First-principles data

[HSE06 on r²SCAN geometries] amorphous InGaZnO₄, Zn atom (bonded to 4 O; 3.07 Å from the defect) at an O vacancy holding two H (charge +2; as one H on metal and a hydroxyl; the missing O was bonded to 1 In and 2 Ga; nearest metals Ga at 1.9 Å, Ga at 2.1 Å, In at 2.3 Å, Zn at 2.9 Å and Zn at 3.1 Å) (remark: such values missed their lab check; a learned potential made the glass; includes a lasting rearrangement of the glass): quadrupole coupling C_Q of ⁶⁷Zn = -26.1 MHz
[LAK on r²SCAN geometries] a-InZnO (In:Zn = 1:3), Zn atom (bonded to 4 O; 2.49 Å from the defect) at an O vacancy holding one H (charge +1; as H on metal; the missing O was bonded to 1 In and 3 Zn; nearest metals Zn at 1.7 Å, In at 2.1 Å, Zn at 2.2 Å, Zn at 2.5 Å and Zn at 3.1 Å) (remark: such values missed their lab check; a learned potential made the glass; the sign means little, as η is near 1): quadrupole coupling C_Q of ⁶⁷Zn = 18.9 MHz
[r²SCAN] a-In–Ga–Zn–O with cation ratio In:Ga:Zn = 2:1:2, Zn atom (bonded to 4 O; 3.16 Å from the defect) at an O vacancy (charge +2; the missing O was bonded to 2 In and 2 Zn; nearest metals In at 2.4 Å, Zn at 2.7 Å, In at 2.8 Å, Zn at 3.2 Å and In at 3.6 Å) (remark: such values missed their lab check; a learned potential made the glass; includes a lasting rearrangement of the glass): quadrupole coupling C_Q of ⁶⁷Zn = 23.4 MHz, field-gradient asymmetry η = 0.88
[LAK on r²SCAN geometries] a-In–Ga–Zn–O with cation ratio In:Ga:Zn = 1:1:4, Zn atom (bonded to 5 O; 3.16 Å from the defect) at interstitial H (charge -1; as H on metal; nearest metals In at 1.8 Å, In at 2.0 Å, Zn at 3.0 Å, Zn at 3.0 Å and Zn at 3.2 Å) (remark: such values missed their lab check; a learned potential made the glass; usually not the lowest form at this charge; includes a lasting rearrangement of the glass): quadrupole coupling C_Q of ⁶⁷Zn = -13.4 MHz